First-principles data

When the Σ79 (10 7 3)[-111] symmetric tilt grain boundary in bcc Mo is calculated with DFT (r2SCAN), the distance from the center of the largest interstitial hole to the nearest nucleus is 2.13 Å.
We ran DFT (r2SCAN) on the Σ5 (790)/(11 -3 0)[001] asymmetric tilt grain boundary in bcc Ta and found that its distance from the center of the largest interstitial hole to the nearest nucleus is 2.31 Å.
We ran DFT (r2SCAN) on fcc Au Σ3 (771)/(113) [1-10] asymmetric tilt grain boundary and found that its distance from the center of the largest interstitial hole to the nearest nucleus is 2.21 Å.
We ran DFT (r2SCAN) on the Σ35 (513)[11-2] symmetric tilt grain boundary in fcc Al and found that its distance from the center of the largest interstitial hole to the nearest nucleus is 2.17 Å.
When the Σ13 (431)[-111] symmetric tilt grain boundary in fcc Cu is calculated with DFT (r2SCAN), the distance from the center of the largest interstitial hole to the nearest nucleus is 1.92 Å.
We ran DFT (r2SCAN) on the asymmetrical tilt boundary (-1 5 -4)/(-1 2 -1) in face-centered cubic iridium, tilt axis [111], misorientation 19.1° and found that its maximum interstitial hole radius, hole centre to nearest atom centre is 2.20 Å.
We ran DFT (r2SCAN) on the Σ57 (227)[1-10] symmetric tilt grain boundary in CsCl-type RhAl and found that its distance from the center of the largest interstitial hole to the nearest nucleus is 2.15 Å.
We ran DFT (r2SCAN) on the Σ21 (541)[-111] symmetric tilt grain boundary in diamond-cubic Si (remark: may depend on the cell's size) and found that its distance from the center of the largest interstitial hole to the nearest nucleus is 2.69 Å.